G0W0@ωB97X-D3(BJ)//ωB97X-D3(BJ) gives gaseous CuCl(N2) (name: chloro(dinitrogen)copper) (remark: not checked against measurements) an IE of occupied level 7, numbered from the top with degenerate levels merged of 18.5 eV, an IE of occupied level 8, numbered from the top with degenerate levels merged of 21.8 eV, an IE of occupied level 9, numbered from the top with degenerate levels merged of 23.1 eV and an IE of occupied level 10, numbered from the top with degenerate levels merged of 36.7 eV.
G0W0@ωB97X-D3(BJ)//ωB97X-D3(BJ) predicts that gaseous YCl3(PH3) (name: trichloro(phosphine)yttrium) (remark: not checked against measurements) has an IE of occupied level 7, numbered from the top with degenerate levels merged of 22.8 eV, an IE of occupied level 8, numbered from the top with degenerate levels merged of 23.6 eV, an IE of occupied level 9, numbered from the top with degenerate levels merged of 23.8 eV and an IE of occupied level 10, numbered from the top with degenerate levels merged of 33.3 eV.
G0W0@ωB97X-D3(BJ)//ωB97X-D3(BJ) gives gaseous WCp(CO)2 (name: dicarbonyl(cyclopentadienyl)tungsten) (remark: not checked against measurements; a ground state's spin is unsure) an IE of occupied level 7, numbered from the top with degenerate levels merged of 10.4 eV, an IE of occupied level 8, numbered from the top with degenerate levels merged of 13.5 eV, an IE of occupied level 9, numbered from the top with degenerate levels merged of 13.8 eV, an IE of occupied level 10, numbered from the top with degenerate levels merged of 14.1 eV, an IE of occupied level 11, numbered from the top with degenerate levels merged of 14.5 eV and an IE of occupied level 12, numbered from the top with degenerate levels merged of 14.5 eV.
G0W0@ωB97X-D3(BJ)//ωB97X-D3(BJ) gives gaseous Ni(MeCp)(allyl) (name: (allyl)(methylcyclopentadienyl)nickel) (remark: not checked against measurements) an IE of occupied level 7, numbered from the top with degenerate levels merged of 11.1 eV, an IE of occupied level 8, numbered from the top with degenerate levels merged of 12.3 eV, an IE of occupied level 9, numbered from the top with degenerate levels merged of 12.6 eV, an IE of occupied level 10, numbered from the top with degenerate levels merged of 13.0 eV, an IE of occupied level 11, numbered from the top with degenerate levels merged of 13.2 eV and an IE of occupied level 12, numbered from the top with degenerate levels merged of 13.6 eV.